Simulation summary

PBEsol run on MgGa2Ge (space group P4/mmm) finished: softest optical mode frequency at q = 0 (negative if unstable) = 65.62 cm-1
LAK run on AgAlSeTe (space group Cc) finished: mean atomic volume = 29.0 Å3/atom
PET-OMAD-S (machine-learned potential) run on RhPdZn2 (space group P4/mmm) (remark: without LO-TO splitting) finished: maximum zone-center phonon frequency (no LO-TO splitting) = 240 cm-1
LDA run on Pb4STe3 (space group R-3m) finished: ΔH_f = -0.42 eV atom⁻¹